Computed values

| Formula | Symmetry | Method | Result |
|---|---|---|---|
| orthorhombic Tl₂SeS₂ | No. 44 | r2SCAN | net magnetization 0.00 μB per atom |
| cubic Ir₂BeGa | No. 225 | PBEsol, harmonic | PBEsol frequency of the lowest zone-center optical mode (imaginary given as negative) 155 cm^-1; highest zone-centre vibrational frequency in PBEsol neglecting LO–TO splitting 355 cm^-1; lowest phonon frequency at cell-doubling q-points (PBEsol, negative if imaginary) 95 cm^-1; largest imaginary phonon frequency from PBEsol (shown as negative, 0 if none) 0 cm^-1; maximum phonon frequency (PBEsol) 399 cm^-1; ⟨ω_ph⟩ from PBEsol 210 cm^-1 |
| orthorhombic AcTeBr | No. 59 | HSE06 | calculated VBM–CBM gap 2.83 eV |
| Li2MgZn | F-43m | r2SCAN | minimum over directions of the r2SCAN phonon-limited resistivity ρ at 300 K 8.80 μΩ cm; resistivity anisotropy ρ_max/ρ_min (r2SCAN) 1; phonon-limited electrical resistivity at 77 K from the Ziman formula 1.33 μΩ cm; temperature coefficient of the phonon-limited resistivity at 300 K in r2SCAN 0.37 % per K; r2SCAN Drude scattering time τ at 300 K 10.4 fs; r2SCAN plasma frequency 7.30 eV |